Simulation summary

Calculations on the reaction Ru(dmpd)2(g) + 3 CH3CH(CH3)OH(g) → Ru(s) + 3 CH3C(CH3)O(g) + 7 C2H4(g) (dmpd: 2,4-dimethylpentadienyl) with r²SCAN+rVV10//rev-vdW-DF2 (remark: this method missed its lab check, putting depositions too far uphill) yield an electronic reaction energy of 5.26 eV, a reaction free energy with each gas at 1 bar (200 °C) of -0.47 eV, a reaction free energy with each gas at 1 bar (300 °C) of -1.53 eV and a reaction free energy with each gas at 1 bar (400 °C) of -2.58 eV.
Calculations on the reaction MoCp(CO)2(NO)(g) + 3/2 N2H4(g) → Mo(s) + 4 HCN(g) + 3 CO(g) + 7/2 H2(g) with r²SCAN+rVV10//rev-vdW-DF2 (remark: this method missed its lab check, putting depositions too far uphill) yield an electronic reaction energy of 7.04 eV, a reaction free energy with each gas at 1 bar (200 °C) of 0.32 eV, a reaction free energy with each gas at 1 bar (300 °C) of -0.83 eV and a reaction free energy with each gas at 1 bar (400 °C) of -1.98 eV.
Calculations on the reaction Ir(EtCp)(cod)(g) + 15 HCOOH(g) → Ir(s) + 30 CO(g) + 51/2 H2(g) (cod: 1,5-cyclooctadiene) with r²SCAN+rVV10//rev-vdW-DF2 (remark: this method missed its lab check, putting depositions too far uphill) yield an electronic reaction energy of 41.04 eV, a reaction free energy with each gas at 1 bar (200 °C) of 8.01 eV, a reaction free energy with each gas at 1 bar (300 °C) of 2.51 eV and a reaction free energy with each gas at 1 bar (400 °C) of -3.03 eV.
With optB88-vdW//rev-vdW-DF2, we obtain for the reaction Rh(EtCp)(chd)(g) + 9/4 CH3CH2OH(g) → Rh(s) + 9/4 CH2CO(g) + 13/2 C2H4(g) (chd: 1,3-cyclohexadiene) (remark: this method missed its lab check, putting depositions too far uphill) an electronic reaction energy of 6.13 eV, a reaction free energy with each gas at 1 bar (200 °C) of 0.92 eV, a reaction free energy with each gas at 1 bar (300 °C) of -0.02 eV and a reaction free energy with each gas at 1 bar (400 °C) of -0.96 eV.